DFT results

We ran r2SCAN on LiAgMgS2 (P3m1) and found that its theoretical density is 3.85 g cm⁻³, its decomposition energy ΔEd (compound minus competing phases) is 73 meV per atom and its crystal binding energy relative to isolated atoms is 3.51 eV atom⁻¹.